AlF₃/α-AlF₃(011̄2) with one AlF₃ unit added, reaction Al* + 3 F* + CO(g) → AlF3(CO)(g) at the added Al atom (originally bonded to 5 F), 1.92 nm² supercell by rev-vdW-DF2//r2SCAN+rVV10 (remark: not checked against measurements) => overall reaction energy per atom removed 2.21 eV
[Y(H₂O)₈]^3+ + SO₄^2- = [Y(SO₄)(H₂O)₇]^+ + H₂O (aqueous), ligand, in any protonation state: sulfate by r2SCAN-D4/SMD//B3LYP-D4 with no outer waters (remark: the same calculation in ωB97M-V/SMD missed its lab check; the method's mean absolute error on like measurements is 8.8 log units) => log10 of the binding constant at 25 °C 12.9